| crystal | space group | method | density [g/cm³] | energy above competing phases [meV/atom] |
|---|---|---|---|---|
| monoclinic TcTiO4 | P2_1/c | r²SCAN+U | 5.43 | 11 |